DFT results

* ZrFCl + Cl⁺ + 2e⁻ channel in the electron ionization of gas-phase ZrFCl2: CCSD(T)//ωB97X-D3(BJ) (remark: not checked against measurements) thermodynamic threshold (T = 0 K) 18.27 eV
* gas-phase ion-pair formation e⁻ + Nb(OMe) → Nb⁺ + OCH3⁻ + e⁻: PBE0-D3(BJ)//ωB97X-D3(BJ) (remark: not checked against measurements; an atom's spin-orbit lowering may be too small) thermodynamic threshold (T = 0 K) 9.53 eV
* gas-phase dissociative electron attachment e⁻ + Hf(OMe)4(NHMe2) → Hf(OMe)3(NHMe2)⁻ + OCH3: r²SCAN-D4//ωB97X-D3(BJ) (remark: not checked against measurements) thermodynamic threshold (T = 0 K) 5.02 eV
* reaction PbH3(g) + e⁻ → PbH2(g) + H⁻(g): B2GP-PLYP-D3(BJ)//ωB97X-D3(BJ) (remark: not checked against measurements) thermodynamic threshold (T = 0 K) 0.70 eV